Compound & Space group & Case & Method & Remark & Result \\
\hline
hydroxyl-covered monoclinic HfO$_2$($\bar{1}$11) with OH densities of 2.3 nm⁻² (terminal) and 2.3 nm⁻² (bridging) & - & Zn atom (bonded to 2 C, and to O and Hf of the surface) of intact adsorbed ZnMe2, surface coverage 0.76 nm⁻² & HSE06 ΔSCF on r2SCAN+rVV10 geometries & its lab check passed, but had no case like this; its calibration, in a metal, may not carry over & BE(Zn 2p3/2) relative to E$_{vac}$ of the surface prior to adsorption (single-line experimental calibration) 1026.82 eV \\
homogeneous gas reaction in which Ti(CH$_3$)$_3$Cl and Al(CH$_3$)$_3$ swap ligands to yield Ti(CH$_3$)$_4$ and Al(CH$_3$)$_2$Cl & - & - & ωB97M-V on a saddle from the learned potential OrbMol-v2 & not checked against measurements; DFT didn't confirm this saddle & electronic energy change from the separated reactants to the transition structure on the singlet potential energy surface -44.3 kJ mol⁻¹ \\
surface step SiH$_3$CH$_3$* → CH$_3$* + SiH$_3$* on Si-terminated tetragonal WSi$_2$(112) with a preadsorbed N(CH$_3$)$_2$ coverage of 4.0 nm⁻² & - & slab area 1.24 × 10⁻¹⁴ cm² per cell & harmonic transition-state theory on RPBE//rev-vdW-DF2 & the barrier may be too low, as DFT didn't follow the whole path & common logarithm of the rate constant of the back reaction in s⁻¹ per site, at 300 °C and unit coverages -1.1; log₁₀ of the reaction probability per gas-surface collision at 300 °C, without blocking by the layer -22.7 \\
a Ga dangling bond (backed by three N) with added CH3 near the interface of Si3N4 on the polar faces of GaN & - & 0.6 Å into the GaN from interface 1, the Ga face, (0001), of GaN against Si3N4 & r²SCAN & one site in one model; its depth differs with its charge; this method missed its lab check & C-H bond length, charge state 0 1.082 Å; carbon–hydrogen harmonic stretching wavenumber, charge state 0 3150 cm-1; anharmonic ν(C-H), q = 0 3027 cm-1; harmonic C–D stretching frequency, charge state 0 2313 cm-1; anharmonic ν(C-D), q = 0 2246 cm-1 \\
hydroxylated α-Al2O3(0001), with 15.3 bridging OH per nm² & - & reaction O-H* + O-Ti(OH)3* → (O)2Ti(OH)2* + H2O (condensation; following O-H* + TiCl4 → O-TiCl3* + HCl and then O-TiCl3* + H2O → O-TiCl2(OH)* + HCl and then O-TiCl2(OH)* + H2O → O-TiCl(OH)2* + HCl and then O-TiCl(OH)2* + H2O → O-Ti(OH)3* + HCl; the grafted Ti is bonded to one O and two OH of the surface), 1.37 nm² cell & r2SCAN+rVV10 & charges from the smooth valence density & effective Bader charge at the TS geometry of the H atom taking part in the reaction 0.63 e; effective Bader charge at the TS geometry of the Ti atom taking part in the reaction 2.31 e \\
W & Im$\bar{3}$m, #229 & gallium atoms randomly occupying tungsten lattice sites, c = 12.0/100 per lattice site & PBEsol & - & typical nearest-neighbour Ga–Ga separation 2.98 Å; typical d$_{NN}$(Ga→W) 2.71 Å; typical nearest-neighbour W–W separation 2.68 Å \\
β-Ga2O3 & C2/m & Be on Ga's site next to a vacancy of O, charge 0, spin 1/2, on the Ga site with 4 O at a mean 1.84 Å and the O site with 3 Ga at a mean 1.91 Å, about Cs symmetry, nucleus: Ga with 5 O at 1.93 to 2.07 Å, with the most spin, mean of 2 alike & r2SCAN on HSE06 geometries & this charge is never the stable one & ⁶⁹Ga quadrupole coupling constant 23.4 MHz; net spin within the atom's Voronoi cell 0.228 electrons \\
gallium zinc oxide (amorphous, 2 Ga per 1 Zn) & - & O atom (bonded to 3 Ga; 3.81 Å from the defect) at an O vacancy (charge +2; the missing O was bonded to 2 Ga and 1 Zn; nearest metals Zn at 2.2 Å, Ga at 2.9 Å, Ga at 3.4 Å, Ga at 3.4 Å and Zn at 3.4 Å) & HSE06 on r2SCAN geometries & such values missed their lab check; a learned potential made the glass; includes a lasting rearrangement of the glass & NQCC C_Q for ¹⁷O 5.08 MHz \\
EtOH adsorbed on α-cristobalite SiO2(101) with 4.9 Cl per nm² & - & 0.61 intact molecules per nm² & r2SCAN+rVV10 & not checked against measurements & adsorption energy (negative if bound) -0.47 eV \\
zinc-blende GaAs & F-43m & Ga on As's site next to N on As's site, charge +1, spin 1/2, about C1 symmetry, nucleus: As with 4 Ga at 2.44 to 2.54 Å, 3.83 Å from the atom with the most spin & PBEsol on HSE06 geometries & - & quadrupole coupling constant e²qQ/h of ⁷⁵As 23.4 MHz; net spin within the atom's Voronoi cell 0.053 electrons \\
CHCHCCHCCH* + O* -> CHCCHCCHC* + OH* on Rh (100) & - & - & optB88-vdW//rev-vdW-DF2 & not checked against measurements & ΔE$_r$ (each adsorbed species calculated separately) 0.07 eV \\
Si(111), with one H on each top Si atom & - & etch step (*Si)3SiI + I2(g) → (*Si)2SiI2 + *SiI (I2 breaking the Si-Si back bond), 1.15 nm² cell & HSE06-D3(BJ)//r2SCAN+rVV10 & its k-points omit Γ, so the gap may be too wide & calculated electronic gap of the starting thin slab model, counting surface states 1.85 eV; highest occupied level of the slab relative to the vacuum level before reaction -5.48 eV; pre-reaction lowest unoccupied energy level of the slab with respect to vacuum -3.63 eV \\